Computed values

Calculations on a Si atom (bonded to N and 3 C) of intact adsorbed SiMe3(NMe2) on hydroxylated monoclinic HfO₂(1̄11) surface (2.3 terminal OH/nm², 2.3 bridging OH/nm²) (coverage 0.76 × 10¹⁴ cm⁻²) with PBEsol ΔSCF on r²SCAN+rVV10 geometries (remark: not checked against measurements) yield a chemical shift of the silicon 2p3/2 binding energy relative to Si with one N and 3 C neighbours in N,N-dimethyltrimethylsilylamine vapour of 0.01 eV.

Calculations on O on N's site in beta-Si3N4 (P63/m) (charge +1, on the N site with 3 Si at 1.73 Å, atom: N with 3 Si at 1.71 to 1.75 Å, 2.8 Å from the defect) with PBEsol ΔSCF on r²SCAN geometries (remark: such values missed their lab check) yield a N 1s binding energy shift with respect to the corresponding site in the pristine bulk of 0.74 eV and a N 1s core-level shift with respect to the site-averaged pristine bulk value of 0.83 eV.

Calculations on the reactant complex of the gas-phase addition MoO2F2 + CH3OH → MoO(CH3O)(OH)F2 (singlet) with PW6B95-D3(BJ)//ωB97X-D3(BJ) (remark: not checked against measurements) yield an enthalpy at 298 K with respect to the infinitely separated reactants of -56.6 kJ/mol.

With DD-r²SCAN, we obtain for the V(O) defect in theta-Al₂O₃ (ground-state configuration in each charge state) (remark: the supercell may bias an open shell's anisotropy; not checked against measurements) a lowest principal value of the elastic dipole tensor for q = -1, E_F = E_VBM (positive = expansive) of -3.3 eV, a second-largest principal value of the elastic dipole tensor P_ij at q = -1 with the Fermi level at the valence band edge (positive sign for expansion) of 1.3 eV and a P_1 in the -1 charge state for E_F = E_v (elastic dipole principal values ordered P_1 ≥ P_2 ≥ P_3, positive for dilatation of the crystal) of 5.7 eV.

With DFT (LDA), we obtain for polar orthorhombic (Pca21) ZrO2 with Mg on 3.12% of the cation sites and compensating vacancies on 1.56% of the O sites ((111) film at +1% biaxial strain, one quasi-random Zr31MgO63 cell, uniform polarization reversal with the polar and spacer layers swapping roles) (remark: not checked against measurements) an activation barrier for ferroelectric switching of 36.7 meV per formula unit, an energy offset of the reversed-polarization state from the starting state, without dopant migration of 18.4 meV per formula unit and a half the switched polarization along c of 49.9 μC cm⁻².

With DFT-r2SCAN, we obtain for a Si dangling bond (backed by three N) near the interface of Si3N4 on the polar faces of Al0.25Ga0.75N (1.0 Å into the amorphous Si3N4 from interface 2, the N face, (000-1), of Al0.25Ga0.75N against Si3N4, total charge 0, reaction: Si• + H2 → Si-H + H) (remark: one path at one site in one model; the products have a lower arrangement; only H's modes are counted; not checked against measurements) a zero-point energy correction to the forward activation energy, with hydrogen of -0.150 eV, a ZPE correction to the forward barrier (D) of -0.106 eV, a ΔZPE‡_rev (H) of -0.060 eV, a ZPE correction to the reverse activation energy (D) of -0.042 eV, a zero-point vibrational energy (ZPVE) correction to the energy of reaction, with H of -0.091 eV and a reaction-energy shift from zero-point motion for ²H of -0.064 eV.

With RPBE ΔSCF on r²SCAN+rVV10 geometries, we obtain for an O atom (in C5H7O2; bonded to C, and to 3 Mo of the surface; one of 2 alike) of reacted acetylacetone (enol) (split into C5H7O2 (on Mo) and H (on Mo)) on Mo(110) with half a monolayer of O adsorbed at three-fold hollows in a (2×1) pattern (coverage 0.89 × 10¹⁴ cm⁻²) (remark: not checked against measurements; other products may be lower) a core-level O 1s binding-energy shift (relative to O bonded to C in gaseous Hacac, after adding the adsorbate-free surface's work function) of 0.02 eV.

With PBEsol ΔSCF on r²SCAN+rVV10 geometries, we obtain for a C atom (bonded to H and 2 C, and to Si of the surface) of intact adsorbed CoCp(CO)2 on clean NiSi(010) (Pnma setting, b the shortest axis) (coverage 0.89 × 10¹⁴ cm⁻²) (remark: not checked against measurements; the thin slab distorts; the surface is metastable, as it has a lower form; partly dissociated, with a bond stretched by over 18%; a bond of the surface opens) a core-level C 1s binding-energy shift (relative to C bonded to H, 2 C and Co in gaseous CoCp(CO)2, after adding the adsorbate-free surface's work function) of -1.93 eV.

Calculations on the gas-phase reaction Si(CH3)3(NHSi(CH3)3) + cyclo[OSiH2OSiH2OSiH2] → Si(CH3)3(NHSiH2OSiH2OSiH2OSi(CH3)3) (second reactant: a molecular model of a siloxane ring of three Si; surface modeled: silica) with ωB97X-D3(BJ) yield a Si···N separation in the product after cleavage of this bond of 4.02 angstrom, a MBO(Si···N) for the cleaved bond in the product of 0.00, a length of the newly formed Si–O bond in the product of 1.67 angstrom, a MBO of the newly formed Si–O bond in the product of 1.00, a length of the newly formed Si–N bond in the product of 1.70 angstrom and a MBO of the newly formed Si–N bond in the product of 1.15.

Calculations on the gas-phase reaction CoMe(CO)4 → CoMe(CO)3 + CO with ωB97M(2)//PBE0-D3(BJ) (remark: this method missed its lab check; a ground state's spin is unsure) yield a ΔH_diss(298 K) of the bond of 174.7 kJ/mol.

With PBEsol on HSE06 geometries, we obtain for a vacancy of O next to interstitial H in hexagonal La2O3 (P-3m1) (charge -2, spin 3/2, on the O site with 4 La at a mean 2.39 Å, about C3v symmetry, nucleus: La with 6 O at 2.41 to 2.78 Å, with the most spin) (remark: the ground state is unsure) a Voronoi spin population of the atom of 0.424 electrons.

With ωB97X-D3(BJ), we obtain for gaseous MoCpMe2 (name: (cyclopentadienyl)dimethylmolybdenum) (remark: a ground state's spin is unsure) a net Hirshfeld charge on the Mo atom of 0.56 e, a total Hirshfeld charge of the cyclopentadienyl group of -0.05 e, a sum of Hirshfeld atomic charges within each CH3 ligand of -0.25 e, a Hirshfeld spin population ρ_spin(Mo) of 2.58, a Hirshfeld spin population on the Cp ligand of 0.22 and a Hirshfeld spin density on each methyl ligand of 0.1.

Calculations on rearranged OH-terminated amorphous SiO₂ after adsorption of 2.8 HCl/nm² (simulation cell with a 1.45 nm² cross-section parallel to the surface) with r²SCAN+rVV10 (remark: a rebuilt layer, which a real surface needn't reach; from a provisional projection; one patch of a glass that a learned potential made) yield an avg. ICOHP (O–Si back bonds, intact), before modification, surface O binding 1 added H of -8.69 eV and a bond-averaged ICOHP for intact back bonds from surface O with 1 added H to neighboring Si, after modification of -9.05 eV.

With r²SCAN+rVV10//rev-vdW-DF2, we obtain for CH3NC(CH3)NCH2 adsorbed on Ru(0001) (remark: the same calculation in rev-vdW-DF2 missed its lab check) an adsorption energy E_ads (negative = bound) of -3.75 eV and a formation energy relative to CH₄(g), NH₃(g) and H₂(g) of 3.17 eV.

Calculations on a Si dangling bond (backed by three Si, a centre of the Pb family) near the interface of interface model 2 of SiO₂ on Si(001) (1.2 Å into the Si from interface 2, total charge 0, reaction: Si-H + HF → Si-F + H2) with DFT-r2SCAN (remark: one path at one site in one model; not checked against measurements) yield an initial-state energy E_IS referenced to the isolated neutral passivated dangling bond and HF(g) of -0.09 eV, a transition-state energy relative to the isolated neutral passivated site and gas-phase HF of 1.48 eV and a total-energy change from separated reactants to separated products of -0.80 eV.

With rev-vdW-DF2, we obtain for RuCl adsorbate on RuAl(100), Al-terminated a q_Bader(ads) of -2.24 e, an adsorbate-induced work function change, one adsorbate per 1.07 nm² of 1.48 eV and a highest harmonic wavenumber of the adsorbate of 377 1/cm.